First-principles data

Crystal & System & Method & Ionisation energy by HSE06 [eV] & Electron affinity by HSE06 [eV] \\
\hline
orthorhombic LuLaO₃ & (100) surface plane & HSE06, as a correction to r2SCAN & 6.45 & 0.08 \\